Simulation summary

r2SCAN+U gives Ti₆Ba₂O₁₃ [C2/m] a barium phonon band centre of 93 1/cm, a titanium phonon band centre of 307 1/cm and an oxygen phonon band centre of 414 1/cm. r2SCAN gives IrMgF₆ [R3̄] a magnesium phonon band centre of 325 1/cm, an iridium phonon band centre of 196 1/cm and a fluorine phonon band centre of 317 1/cm. r2SCAN predicts that anti-Ruddlesden–Popper Ca₄As₂O has a calcium phonon band centre of 179 1/cm, an arsenic phonon band centre of 129 1/cm and an oxygen phonon band centre of 346 1/cm. r2SCAN gives CoCuGeS₄ [Imma] a copper phonon band centre of 138 1/cm, a cobalt phonon band centre of 257 1/cm, a germanium phonon band centre of 186 1/cm and a sulfur phonon band centre of 298 1/cm. r2SCAN+rVV10 gives Ag2HgSnSe4 [Pmn21] an average phonon frequency of 114 1/cm, a first-moment Debye temperature of 219 K, a max. phononic bandgap width of 26 1/cm, a phonon zero-point energy EZP of 21.3 meV atom⁻¹ and a specific isochoric heat capacity cv at T = 298 K of 0.227 J g⁻¹ K⁻¹. r2SCAN predicts that CrB-type TaB has a tantalum phonon band centre of 177 1/cm and a boron phonon band centre of 578 1/cm. r2SCAN+rVV10 predicts that Pb₂Ba₃Cl₁₀ [R3̄m] has a barium phonon band centre of 87 1/cm, a lead phonon band centre of 51 1/cm and a chlorine phonon band centre of 143 1/cm. r2SCAN+U predicts that V₂MnK₂O₇ [P4̄2₁m] has a potassium phonon band centre of 115 1/cm, a manganese phonon band centre of 193 1/cm, a vanadium phonon band centre of 410 1/cm and an oxygen phonon band centre of 415 1/cm. r2SCAN gives RbLaW2O8 [C2/m] a rubidium phonon band centre of 98 1/cm, a lanthanum phonon band centre of 126 1/cm, a tungsten phonon band centre of 195 1/cm and an oxygen phonon band centre of 451 1/cm. r2SCAN gives Rh₂BaP₂ [I4/mmm] a barium phonon band centre of 78 1/cm, a rhodium phonon band centre of 170 1/cm and a phosphorus phonon band centre of 278 1/cm. r2SCAN+U gives UKO₃ [Pm3̄m] a potassium phonon band centre of 120 1/cm, a uranium phonon band centre of 161 1/cm and an oxygen phonon band centre of 314 1/cm. r2SCAN predicts that trirutile-type Li₂GeF₆ has a lithium phonon band centre of 340 1/cm, a germanium phonon band centre of 313 1/cm and a fluorine phonon band centre of 338 1/cm. r2SCAN+rVV10 predicts that Sn₂Sb₂Se₅ [P3̄m1] has a tin phonon band centre of 80 1/cm, an antimony phonon band centre of 84 1/cm and a selenium phonon band centre of 110 1/cm. r2SCAN+rVV10 gives BaSr2Te3 [P-3m1] a barium phonon band centre of 85 1/cm, a strontium phonon band centre of 104 1/cm and a tellurium phonon band centre of 87 1/cm. r2SCAN predicts that SmKP₂S₆ [P2₁] has a potassium phonon band centre of 98 1/cm, a samarium phonon band centre of 102 1/cm, a phosphorus phonon band centre of 416 1/cm and a sulfur phonon band centre of 240 1/cm. r2SCAN predicts that ordered ZnSe₀.₂₅S₀.₇₅ [P4̄3m] has a zinc phonon band centre of 149 1/cm, a selenium phonon band centre of 170 1/cm and a sulfur phonon band centre of 272 1/cm.